Simulation summary

TM run on TaB₄ (tantalum tetraboride) in P6₃/mmc, no. 194 finished: formation energy = -0.27 eV per atom
SOGGA run on Mg₄Bi₂AsPO₁₂ in Amm2, no. 38 finished: volume = 12.6 Å³ per atom
N12 run on In₄GaP₃As₂ in R3m, no. 160, +3% axial strain in the [11-20] direction finished: volume = 25.4 Å³ per atom
MACE-MPA-0 (machine-learned potential) run on CdHg₂ZnS₄ in Cm, no. 8 finished: volume = 25.0 Å³ per atom
HSE06 run on RePd2PtO6 in Cmmm (remark: doubtful: it relaxed to a cell whose proportions differ from the given one's by over 8%) finished: formation energy = -0.46 eV per atom
v2-sregTM run on Hf3TaCN3 in P3m1 finished: density of states within about 0.2 eV of the Fermi level = 0.241 states/eV per atom
PET-MAD-S 1.6 (machine-learned potential) run on Sc₄NbTe₄ in C2/m, no. 12 finished: formation energy = -1.01 eV per atom
AM05 run on Zr6Ga2P in P-62m finished: density of states within about 0.2 eV of the Fermi level = 0.958 states/eV per atom
HSE06 run on HfIr2Ga in I4/mmm, -2.4% biaxial strain in the (001) plane, other dimensions held finished: density of states within about 0.2 eV of the Fermi level = 0.178 states/eV per atom, mean Fermi velocity = 10.88 10⁵ m/s, energy relative to the unstrained cell = 31.75 meV/atom, mean in-plane stress, positive in tension = -14.37 GPa
r2SCAN+D4 run on Ca₂MgO₃ in Immm, no. 71 finished: volume = 12.3 Å³ per atom
PBEsol+DMFT run on NbSi in Cmcm, no. 63 finished: largest lasting moment of a d shell in the paramagnet = 0.041 μB, largest instantaneous moment of a d shell = 1.724 μB, mass enhancement of the quasiparticles = 1.094
RPA@r2SCAN run on WRuNi₂ in P4/mmm, no. 123 finished: formation energy = 0.02 eV per atom
r²SCAN run on TbRu₂B₂ in I4/mmm, no. 139 finished: formation energy = -0.53 eV per atom
HSE06 run on BaSeI in Immm, no. 71, keeping the BaTeI lattice finished: calculated smallest direct gap = 3.127 eV
PBEsol run on Y3AlO in Pm-3m finished: volume = 20.4 Å³ per atom
PBEsol run on Zr4IrCu in Cmmm finished: elastic Debye temperature = 315.1 K